According to HISS, a V_O complex with 2 N replacing 2 neighboring O, near the a-HfO2/a-In2O3 interface (0.0 Å deep in a-HfO2, measured from interface 1) (remark: one site in one model; one charge is only metastable; involves a charge at which two N have bonded as N2 or its anion; includes a wider rearrangement of the stack; an unsure charge correction; its depth differs with its charge; the same calculation in HSE06 missed its lab check) has a transition level above valence band of amorphous In2O3 (+5/+4) of 3.07 eV.